First-principles data

Crystal	System	Functional	Remark	N 1s core-level shift with respect to N bound to 3 H atoms in gaseous NH3 [eV]
surface-fluorinated monoclinic HfO2(001) bearing 7.6 bridging fluorine atoms per square nanometer	N atom (bonded to 3 H, and to Hf of the surface; donating an H bond to O) of intact adsorbed NH3, surface coverage 0.95 nm⁻²	HSE06 ΔSCF on r²SCAN+rVV10 geometries	not checked against measurements; one of several forms of this termination; the surface is metastable, as it has a lower form	0.83